Compound & Space group & Case & Theory & Remark & Result \\
\hline
monoclinic HfO2 & P21/c & Nb on Hf's site next to interstitial O, charge 0, spin 1/2, about C1 symmetry, nucleus: O with 1 O at 2.03 Å and 3 Hf at 2.08 to 2.20 Å, 2.03 Å from the atom with the most spin & DFT-HSE06 & this charge is never the stable one & ¹⁷O A_iso -51.7 MHz; anisotropic ¹⁷O hyperfine coupling constant b (A∥ = a + 2b) -65.8 MHz; ¹⁷O CQ -4.07 MHz; quadrupolar asymmetry parameter ηQ 0.34; Voronoi atomic spin population ρ 0.387 electrons; s-orbital spin population in the atom's PAW sphere 0.009 electrons \\
ordered Hf0.5Zr0.5O2 & Pc & fluorine-titanium pair (F_O–Ti_Hf), polar orthorhombic phase, Hf and Zr in alternate (001) planes, charge 0, spin 1/2, on the O site with 2 Hf and 1 Zr at a mean 2.11 Å, about C1 symmetry, nucleus: O with 1 Ti at 2.10 Å, 1 Hf at 2.11 Å and 2 Zr at 2.14 to 2.24 Å, 2.1 Å from the atom with the most spin & DFT-HSE06 & - & ¹⁷O A_iso 1.66 MHz; anisotropic ¹⁷O hyperfine coupling constant b (A∥ = a + 2b) -3.05 MHz; ¹⁷O CQ -0.67 MHz; quadrupolar asymmetry parameter ηQ 0.58; Voronoi atomic spin population ρ 0.021 electrons; atomic p spin population ρp (PAW sphere) 0.005 electrons \\
monoclinic ZrO2 & - & substitutional cobalt on the zirconium site (Co_Zr), charge 0, spin 5/2, about C1 symmetry, nucleus: O with 1 Co at 2.06 Å and 3 Zr at 2.13 to 2.24 Å, 2.06 Å from the atom with the most spin & r2SCAN on HSE06 geometries & in a test radical the isotropic part was over 25% off the all-electron value & ¹⁷O A_iso -11.7 MHz; anisotropic ¹⁷O hyperfine coupling constant b (A∥ = a + 2b) -2.94 MHz \\
alpha-Al2O3 & - & hafnium-yttrium pair (Hf_Al–Y_Al), charge 0, spin 1/2, about C3 symmetry, nucleus: O with 2 Al at 1.83 to 1.85 Å, 1 Hf at 2.14 Å and 1 Y at 2.28 Å, 2.14 Å from the atom with the most spin, mean of 3 alike & r2SCAN on HSE06 geometries & in a test radical the isotropic part was over 25% off the all-electron value & ¹⁷O A_iso -11.0 MHz; anisotropic ¹⁷O hyperfine coupling constant b (A∥ = a + 2b) -4.30 MHz \\
cubic Y2O3 & Ia-3 & N on O's site next to a vacancy of Y, charge -3, spin 1/2, on the Y site with 6 O at a mean 2.28 Å, about C1 symmetry, nucleus: O with 3 Y at 2.13 to 2.23 Å, 3.25 Å from the atom with the most spin & DFT-HSE06 & - & ¹⁷O A_iso -2.58 MHz; anisotropic ¹⁷O hyperfine coupling constant b (A∥ = a + 2b) -2.03 MHz; ¹⁷O CQ -1.15 MHz; quadrupolar asymmetry parameter ηQ 0.43; Voronoi atomic spin population ρ 0.013 electrons; atomic p spin population ρp (PAW sphere) 0.010 electrons \\
HfSiO4 & I4_1/amd & silicon vacancy defect (Vac_Si), charge +2, spin 2, about Cs symmetry, nucleus: O with 1 O at 1.32 Å and 2 Hf at 2.27 to 2.81 Å, 5.44 Å from the atom with the most spin & r2SCAN on HSE06 geometries & a lower, rearranged state exists; the state is in doubt; in a test radical the isotropic part was over 25% off the all-electron value & ¹⁷O A_iso -20.1 MHz; anisotropic ¹⁷O hyperfine coupling constant b (A∥ = a + 2b) -19.0 MHz \\
beta-Ga2O3 & - & aluminum-beryllium pair (Al_Ga–Be_Ga), charge +1, spin 1, on the Ga site with 4 O at a mean 1.84 Å and the Ga site with 6 O at a mean 2.00 Å, about C1 symmetry, nucleus: O with 3 Ga at 1.87 to 1.98 Å, 4.65 Å from the atom with the most spin & PBEsol on HSE06 geometries & - & ¹⁷O A_iso -15.8 MHz; anisotropic ¹⁷O hyperfine coupling constant b (A∥ = a + 2b) -19.1 MHz; ¹⁷O CQ 1.28 MHz; Voronoi atomic spin population ρ 0.239 electrons \\
alpha-quartz SiO2 & P3221 & Hf on Si's site next to Sn on Si's site, charge +1, spin 1/2, about C1 symmetry, nucleus: O with 1 Si at 1.62 Å and 1 Hf at 1.92 Å, 2.56 Å from the atom with the most spin & r2SCAN on HSE06 geometries & in a test radical the isotropic part was over 25% off the all-electron value & ¹⁷O A_iso -18.9 MHz; anisotropic ¹⁷O hyperfine coupling constant b (A∥ = a + 2b) -10.8 MHz \\